Simulation summary

A surface O atom (bonded to 3 Hf, and to Zr of the adsorbate; 1.4 Å below the adsorbate-free surface's top heavy atom) beside intact adsorbed ZrCl4 on monoclinic HfO2(-111) hydroxylated to 2.3 bridged and 2.3 terminal OH groups/nm² (coverage 0.76 per nm²) was studied in PBEsol ΔSCF on r2SCAN+rVV10 geometries (remark: its lab check passed, but had no case like this; at best metastable, as a reacted form is lower; a bond of the surface opens), where its O 1s XPS peak position on a binding-energy scale zeroed at the adsorbate-free surface's vacuum level and calibrated with one measured line equals 535.56 eV and its ΔBE(O 1s) vs. the substrate peak equals 0.22 eV.
A surface O atom (bonded to H and Si, and to Hf of the adsorbate; 0.3 Å below the adsorbate-free surface's top heavy atom) beside intact adsorbed HfBr4 on surface of dried amorphous SiO2, with exposed Si atoms under strain and 1.4 free OH per square nanometre (coverage 0.69 per nm²) was studied in PBEsol ΔSCF on r2SCAN+rVV10 geometries (remark: its lab check passed, but had no case like this; one small patch, and a learned potential made the glass; the surface is metastable, as it has a lower form; at best metastable, as a reacted form is lower), where its O 1s XPS peak position on a binding-energy scale zeroed at the adsorbate-free surface's vacuum level and calibrated with one measured line equals 539.46 eV and its ΔBE(O 1s) vs. the substrate peak equals 1.28 eV.
An O atom (bonded to H and C) of intact adsorbed EtCOOH on bare, unpassivated (0001) surface of the α polymorph of Al2O3 (coverage 0.73 per nm²) was studied in r2SCAN ΔSCF on r2SCAN+rVV10 geometries (remark: at best metastable, as a reacted form is lower; less sure, as electrons probably drifted into a level that the hole pulls down), where its O 1s XPS peak position on a binding-energy scale zeroed at the adsorbate-free surface's vacuum level and calibrated with one measured line equals 541.04 eV, its ΔBE(O 1s) vs. the substrate peak equals 5.70 eV and its screening component of the substrate-referenced oxygen 1s binding-energy shift equals 1.30 eV.